Computed values

Formula; Space group; Functional; net magnetic moment μ [Bohr magnetons per atom]
intermetallic Li₂CdSn; Fm3̄m; r2SCAN; 0.0